DFT results

formula  case  theory  remark  total formation energy of the relaxed residual defects [eV]
antimony(III) telluride  Te knock-on, tetradymite structure, bonded to 6 Sb, 140-atom cell at 0 K, at r2SCAN+rVV10's lattice, kicked about 3° off the line of one of its bonds, towards that neighbour, 3° from pointing at a bonded neighbour, 132° from the c axis, on a line that passes 0.2 Å from the Sb atom 3.2 Å ahead, one trajectory after a recoil of 9.09 eV  HSE06 on r²SCAN geometries  not checked against measurements  0.96